## CuCoAlSe4 [P4122], at 300 K
r2SCAN meta-GGA results
remark: metallic, and in good metals electrons carry most of the heat; the lattice part leaves out scattering by electrons, so may be too high
lattice thermal conductivity within one 100 nm grain (a): 3.8 W/(m K)
lattice thermal conductivity within one 100 nm grain (b): 3.8 W/(m K)
lattice thermal conductivity within one 100 nm grain (c): 4.0 W/(m K)